First-principles data

optB88-vdW gives Mo$_{2}$SSe$_{2}$Te (space group R3m, No. 160) a computed largest gap near E$_{F}$ of 0.321 eV and a computed HOMO-LUMO energy gap ΔE$_{HL}$ of 0.321 eV. r²SCAN gives Mg$_{3}$HfZr$_{12}$ (space group P4/mmm, No. 123) an a of 4.500 Å and a lattice parameter c of 17.93 Å. r²SCAN+rVV10 predicts that a neutral cadmium vacancy defect (next to 4 Se) in Cd$_{5}$S$_{2}$Se$_{3}$ (space group I$\bar{4}$m2, No. 119) (30-atom supercell, referenced to the pure elements) has a defect formation energy of 3.9 eV. r²SCAN gives Pd$_{3}$NiSb$_{8}$(0001) surface (space group R$\bar{3}$, No. 148) (slab thickness = 7.4 Å) a DOS near E$_{F}$ (about ±0.2 eV) of 0.682 states/eV per atom. HSE gives lead substituting for molybdenum (site 2 of 2) in Zn$_{3}$Mo$_{2}$O$_{9}$ (space group P2$_{1}$/m, No. 11) (substituted fraction x = 1/4) (remark: doubtful: it includes the strain energy of another functional's geometry) a substitutional energy of 10.1 eV. HSE predicts that Mg$_{5}$Au$_{3}$(100) surface (space group I4/mcm, No. 140) (slab thickness = 10.6 Å) has a workfunction of 3.9 eV. HSE predicts that a neutral tin vacancy defect in Sr$_{3}$Ir$_{4}$Sn$_{4}$ (space group I$\bar{4}$2m, No. 121) (33-atom supercell, referenced to the pure elements) (remark: doubtful: it includes the strain energy of another functional's geometry) has a defect formation energy of 3.2 eV. vdW-DF-cx gives SrCu$_{3}$Si$_{2}$ (space group P6$_{3}$/mmc, No. 194) (remark: doubtful: it includes the strain energy of another functional's geometry) a formation energy from the elements of -0.3 eV atom⁻¹. HSE predicts that Hf$_{4}$TiVN$_{4}$ (space group Cm, No. 8) has a DOS near E$_{F}$ (about ±0.4 eV) of 0.330 states/eV per atom. MACE-MPA-0+D3(BJ) (machine-learned potential) predicts that neutral selenium on the tellurium site (site 1 of 2) in In$_{3}$GaTe$_{2}$Se$_{2}$ (space group R3m, No. 160) (32-atom supercell, referenced to the pure elements) has a defect formation energy of -0.5 eV. GGA-PBEsol gives a neutral Zr-on-Hf antisite in HfZr3Sn2N2 (space group P3m1) (32-atom cell) (remark: doubtful) a DOS near E$_{F}$ (about ±0.4 eV) of 0.470 states/eV per atom. r²SCAN gives sodium substituting for magnesium in Mg$_{2}$ZrO$_{4}$ (space group I4$_{1}$/amd, No. 141) (substituted fraction x = 1/8) an a of 6.152 Å, a lattice parameter c of 8.676 Å, a doped-site bond distance d$_{avg}$, averaged over the 6 nearest neighbours of 2.271 Å and a relative change in volume per atom of 2.050 %. HSE predicts that Ga$_{3}$Al$_{2}$N$_{2}$P$_{3}$(100) surface (space group I$\bar{4}$m2, No. 119) (slab thickness = 7.2 Å) has an electron affinity χ of 3.9 eV. HSE predicts that a neutral Te vacancy (7-fold site) in K3SiTe3 (space group C2/m) (28-atom cell) has a computed largest gap near E$_{F}$ of 2.171 eV and a computed HOMO-LUMO energy gap ΔE$_{HL}$ of 2.171 eV. HSEsol+SOC predicts that Mg$_{6}$In$_{2}$Ga (space group P$\bar{6}$2m, No. 189) has a DOS near E$_{F}$ (about ±0.2 eV) of 0.290 states/eV per atom. GGA-PBEsol gives MgIr$_{8}$ (space group I4/mmm, No. 139) (remark: without LO-TO splitting) a highest-frequency Γ mode without LO–TO splitting of 345 1/cm.